Zr2TiGa2 [P4/mbm] / r²SCAN / ΔH_f: -0.62 eV per atom